Computed values

Q: What does r²SCAN give for Si substituting for Mo (Si_{Mo}) in dimolybdenum carbide (#60) (chemical-potential range limited by precipitation of the pure elements or by vacancies forming spontaneously, without other compounds as competing phases) (remark: not checked against measurements)?
A: The heat of solution of bulk silicon at the Mo-rich limit is 1.98 eV and the heat of solution of bulk silicon at the C-rich limit is 1.72 eV.

Q: What does PBEsol on r2SCAN geometries give for Mn substituting for vanadium (Mn_{V}) in divanadium nitride (#162) (remark: not checked against measurements)?
A: The solution energy of Mn relative to bulk Mn and bulk V is 1.26 eV.

Task: estimate the r2SCAN+rVV10 on r2SCAN geometries result for an added Rh atom in borophosphosilicate glass, 3 B + 2 P per 14 Si (charge state q = +2, electron chemical potential at midgap, average over the cells' most stable sites) (remark: not checked against measurements; the glass is a bond-switching model).
Answer: incorporation energy with respect to bulk Rh 5.27 eV and dissolution energy with respect to a free Rh atom -0.51 eV

Task: estimate the optB86b-vdW on r2SCAN geometries result for Be substituting for Al (Be_{Al}) in nickel monoaluminide (#221) (remark: not checked against measurements).
Answer: solution energy of Be relative to bulk Be and bulk Al 0.76 eV